## C15H19CoO (P-1, No. 2)
HSE06 results
theoretical smallest direct gap: 3.88 eV
theoretical band-gap energy (incl. SOC): 3.86 eV

## La4CO3 (P2/c)
r2SCAN results
unscreened free-carrier plasma energy ħω_p: 4.55 eV
minimum unscreened plasma energy over polarizations: 4.25 eV
energy of the lowest plasmon mode: 12.08 eV
solar absorptance at zero transmittance: 50 %
light transmittance τ_v of a 10 nm layer: 67 %
hyperbolic window width: 0.00 eV